Computed values

Task: estimate the HSE06 result for Sr2BaPBi (P4/mmm).
Answer: theoretical band gap 0.23 eV

Task: estimate the HSE06 result for Pb2CdSn3S6 (C2/m) (-1% uniaxial strain along [100]).
Answer: theoretical band gap 0.62 eV